DFT results

1. Si: the Si(001) surface with 1 Cl, 1 P and 4 H added, structure 0381b0: PBEsol energy relative to the starting structure -0.78 eV
2. HfO2: monoclinic HfO2 with 1 N and 1 O added, in charge state −1, structure 13cdaf: PBEsol energy relative to the starting structure -0.22 eV